| formula | symmetry | system | method | remark | result |
|---|---|---|---|---|---|
| rhombohedral Y2Rh3Ge | R-3m | gallium substituting for germanium, 1 of 4 replaced | GGA-PBEsol | - | DOS near E_F (about ±0.4 eV) 0.540 states/eV per atom |
| hexagonal Y5Sn3 | P63/mcm | arsenic substituting for tin, 1 of 12 replaced | r²SCAN | - | DOS near E_F (about ±0.4 eV) 0.598 states/eV per atom |
| NiAs-type NbS | - | - | r²SCAN | - | DOS near E_F (about ±0.4 eV) 0.607 states/eV per atom |
| orthorhombic Sr2CaPt4Ga3 | C222 | nickel substituting for platinum (site 3 of 3), 1 of 12 replaced | GGA-PBEsol | - | DOS near E_F (about ±0.4 eV) 0.486 states/eV per atom |
| trigonal Nb2SiSSe | P3m1 | - | rev-vdW-DF2 | - | DOS near E_F (about ±0.4 eV) 0.468 states/eV per atom |
| ThCr2Si2-type NpCo2Si2 | - | - | rVV10 | not the ground state | DOS near E_F (about ±0.4 eV) 1.416 states/eV per atom; spin polarization P close to the Fermi level 55.58 %; highest spin magnetic moment among all atomic sites 3.305 Bohr magnetons |
| cubic TiCoNiZn | F-43m | - | LDA | - | DOS near E_F (about ±0.4 eV) 0.758 states/eV per atom |
| orthorhombic Mg2Cd2S3Te | Cmmm | - | r2SCAN-L | - | DOS near E_F (about ±0.4 eV) 0.075 states/eV per atom |
| MgCu2SnSe4 | P-42m | - | HSEsol | doubtful: the average over energy may be far from the value at the Fermi level itself, and can even change the other way | DOS near E_F (about ±0.4 eV) 0.041 states/eV per atom |
| Ta4Cr3C7 | R3 | Hf substituting for Ta (site 1 of 2), 1 in 8 | r2SCAN+rVV10 | - | DOS near E_F (about ±0.4 eV) 0.276 states/eV per atom; spin polarization P close to the Fermi level 24.83 %; net spin magnetization integrated over the cell 14.85 Bohr magnetons; highest spin magnetic moment among all atomic sites 2.377 Bohr magnetons |
| cubic MnHg3Se4 | P-43m | iron substituting for manganese, 1 of 4 replaced | GGA-PBEsol | - | DOS near E_F (about ±0.4 eV) 0.190 states/eV per atom; spin polarization P close to the Fermi level -26.44 %; net spin magnetization integrated over the cell 18.73 Bohr magnetons; highest spin magnetic moment among all atomic sites 4.124 Bohr magnetons |
| cubic Mn4Ir3PtSn4 | P-43m | - | TM | not the ground state | DOS near E_F (about ±0.4 eV) 0.757 states/eV per atom; spin polarization P close to the Fermi level -29.78 %; highest spin magnetic moment among all atomic sites 3.658 Bohr magnetons; excess enthalpy over a mechanical mixture of F-43m MnPtSn and F-43m MnIrSn 2.082 meV/atom |
| hexagonal Ta4ZnC2P | P-6m2 | boron substituting for carbon, 1 of 8 replaced | GGA-PBEsol | - | DOS near E_F (about ±0.4 eV) 0.294 states/eV per atom |
| tetragonal CaY3Si8 | P-4m2 | - | r2SCAN+SOC | - | DOS near E_F (about ±0.4 eV) 0.327 states/eV per atom |
| rhombohedral Co3Pd2CuSe8 | R3m | - | vdW-DF-cx | - | DOS near E_F (about ±0.4 eV) 0.534 states/eV per atom |
| tetragonal TiAgCuAl9 | P4mm | neutral vacant aluminum site (next to 8 Al, 2 Cu and 2 Ti), 24-site supercell | r2SCAN+SOC | - | DOS near E_F (about ±0.4 eV) 0.446 states/eV per atom |
| Ca2Rh4InGa3 | P-4m2 | - | HSE | - | DOS near E_F (about ±0.4 eV) 0.325 states/eV per atom |
| tetragonal V5Sb4 | I4/m | tungsten substituting for vanadium (12-fold site), 1 of 15 replaced | LDA | - | DOS near E_F (about ±0.4 eV) 0.753 states/eV per atom |
| rhombohedral Au5Sn | R32 | - | WC | - | DOS near E_F (about ±0.4 eV) 0.284 states/eV per atom |
| orthorhombic Ta2Zn3Al3 | Pmmm | - | TM | - | DOS near E_F (about ±0.4 eV) 0.329 states/eV per atom |
| orthorhombic Hf6In5Sb | Cmmm | cadmium substituting for indium (site 2 of 3), 1 of 15 replaced | GGA-PBEsol | - | DOS near E_F (about ±0.4 eV) 0.639 states/eV per atom |
| MgBi2 | C2/m | - | r2SCAN+SOC | - | DOS near E_F (about ±0.4 eV) 0.419 states/eV per atom |
| filled skutterudite Co4SnSb12 | - | neutral vacant cobalt site, 34-site supercell | r2SCAN+rVV10 | - | DOS near E_F (about ±0.4 eV) 0.367 states/eV per atom |
| Cu3Au-type Pt3In | - | lead substituting for indium, doped with 25% lead | HSE | - | DOS near E_F (about ±0.4 eV) 0.516 states/eV per atom |